Simulation summary

According to r2SCAN, Ba$_{2}$Mg$_{7}$F$_{18}$ (P$\bar{1}$, no. 2) has a bulk over shear modulus of 1.88, a longitudinal sound speed of 5.81 km/s, a transverse sound speed of 3.24 km/s, a mean sound speed of 3.61 km/s, a Debye temperature of 467 K and a minimum lattice thermal conductivity of 1.3 W/(m K). At the HSE06 level, Ag2Te (P4212) shows a theoretical band gap of 0.08 eV. As measured, Ag2Te (P21/c) has a band gap of 0.01 eV. At the r2SCAN level, TmAu$_{4}$ (I4/m, no. 87) (remark: metallic, and in good metals electrons carry most of the heat) shows a bulk over shear modulus of 3.78, a longitudinal sound speed of 3.25 km/s, a transverse sound speed of 1.44 km/s, a mean sound speed of 1.62 km/s, a Debye temperature of 182 K and a minimum lattice thermal conductivity of 0.49 W/(m K). At the r2SCAN+rVV10 shifted to the HSE06 gap level, CsYTe$_{4}$ (P4/nbm, no. 125) shows a refractive index at 589 nm (across c) of 4.51 and a refractive index at 589 nm (along c) of 2.66. At the r2SCAN level, Y$_{3}$ZrAl$_{8}$ (R3m, no. 160) shows a bulk modulus of 93 GPa. According to r2SCAN, Y3Mg3Pd2Al (P-62m) has an interband ε2 (3 eV) of 11 and an interband ε2 (5 eV) of 5.9. At the r2SCAN level, the 119Sn Mössbauer spectrum of CuAu$_{6}$Sn (P4/mmm, no. 123) shows an isomer shift against CaSnO3 or SnO2 (Sn) of 2.19 mm/s, a quadrupole splitting (Sn) of -0.19 mm/s, a field gradient Vzz (Sn) of 2.27 ×10²¹ V/m² and a field gradient's asymmetry (Sn) of 0.00. At the r2SCAN level, Ba$_{2}$Mg$_{4}$Ge$_{3}$Si (P$\bar{4}$m2, no. 115) shows a states at the Fermi level per eV per atom of its element (Ba 5d) of 0.15, a states at the Fermi level per eV per atom of its element (Ge 4s) of 0.019, a states at the Fermi level per eV per atom of its element (Ge 4p) of 0.50 and a states at the Fermi level per eV per atom of its element (Si 3p) of 0.39. At the r2SCAN level, Ru$_{2}$RhPt (Pmma, no. 51) shows a states at the Fermi level per eV per atom of its element (Ru 4d) of 1.05, a states at the Fermi level per eV per atom of its element (Rh 4d) of 1.12 and a states at the Fermi level per eV per atom of its element (Pt 5d) of 0.72. According to r2SCAN, Y$_{6}$Mg$_{23}$Ga (Fm$\bar{3}$m, no. 225) has a reflectance (450 nm) of 70 %, a reflectance (550 nm) of 68 %, a reflectance (633 nm) of 65 % and a reflectance (650 nm) of 64 %. According to r2SCAN, Y$_{2}$AuO$_{4}$ (I4/mmm, no. 139) has a field gradient Vzz (Y) of 6.67 ×10²¹ V/m² and a field gradient's asymmetry (Y) of 0.00. At the r2SCAN+rVV10 level, monoclinic MnH2Te2 (C2/m) shows a field gradient Vzz (Mn) of -0.82 ×10²¹ V/m², a field gradient's asymmetry (Mn) of 0.10, a quadrupole coupling size (Mn) of 6.52 MHz, a highest NQR line (Mn) of 1.95 MHz, a field gradient Vzz (H) of 3.22 ×10²¹ V/m² and a field gradient's asymmetry (H) of 0.00. At the r2SCAN+rVV10 level, Y$_{8}$Bi$_{3}$Sb$_{3}$ (C2, no. 5) shows a states at the Fermi level per eV per atom of its element (Y 4d) of 0.71, a states at the Fermi level per eV per atom of its element (Bi 6s) of 0.006, a states at the Fermi level per eV per atom of its element (Bi 6p) of 0.063, a states at the Fermi level per eV per atom of its element (Sb 5s) of 0.006 and a states at the Fermi level per eV per atom of its element (Sb 5p) of 0.058. At the r2SCAN+rVV10 level, SrHgPaBr6 (P-31c) shows an electrons per atom (filled shells, Hg 5d) of 10, a band centre from the valence band top (filled shells, Hg 5d) of -4.81 eV, an electrons per atom (filled shells, Pa 6d) of 2.2, an electrons per atom (filled shells, Pa 5f) of 1.8, a band centre from the valence band top (filled shells, Pa 5f) of -1.28 eV and an electrons per atom (filled shells, Br 4p) of 5.4. According to HSE06, C$_{12}$H$_{14}$N$_{2}$O$_{7}$S (P$\bar{1}$, no. 2) has a theoretical least direct gap of 3.32 eV and a theoretical band gap with spin-orbit coupling of 3.31 eV. According to r2SCAN shifted to the HSE06 gap, AgPbScF6 (P-31c) has a refractive index at long wavelengths of 1.61, an electronic permittivity of 2.58, a refractive index at 589 nm of 1.62, a birefringence at long wavelengths of 0.015, a birefringence at 589 nm of 0.015 and a Abbe number of 49.